First-principles data

| Crystal | Case | Theory | Remark | Result |
|---|---|---|---|---|
| amorphous Si3N4 with 4.3 NH2 and 4.3 NH per nm² | reaction N-H* + SiHCl3 → N-SiHCl2* + HCl, 1.16 nm² cell, gas at 10 Pa | transition-state theory on ωB97M-V//r²SCAN+rVV10 | not checked against measurements; its edge-sharing tetrahedra may be unusually reactive; one patch of a glass that a learned potential made; the adsorbed by-product has given its proton to another atom; the slab has a lower form | −kB d ln k_des/d(1/T) of the gaseous product at 250 °C 0.63 eV; log10 k in s⁻¹ for the product desorption step at 250 °C 10.4 |
| gas-phase ion-pair formation e⁻ + AlMe2(CH2SiMe3) → AlMe2⁺ + CH2SiMe3⁻ + e⁻ | - | ωB97M-V//ωB97X-D3(BJ) | not checked against measurements | thermochemical onset at 0 K 8.84 eV |
| non-crystalline In–Ga–Zn oxide with [In]:[Ga]:[Zn] = 3:1:1 | O atom (bonded to 2 In and 3 Zn; to 2 In and 2 Zn without the defect; 2.66 Å from the defect) at interstitial H (charge -1; as H on metal; nearest metals In at 1.8 Å, Zn at 1.9 Å, Ga at 2.7 Å, In at 2.9 Å and In at 3.3 Å) | LAK on r²SCAN geometries | such values missed their lab check; a learned potential made the glass; usually not the lowest form at this charge | C_Q(¹⁷O) 2.42 MHz |
| amorphous oxide of indium, gallium and tin, metal atomic ratio 4:1:1 | - | DD-RSH-CAM (Thomas-Fermi range) | a learned potential made the glass; not checked against measurements; this method's gaps are too wide, to judge by measurements on In-Ga-Zn oxides; larger cells give narrower gaps | computed Eg (incl. band tails) 3.62 eV |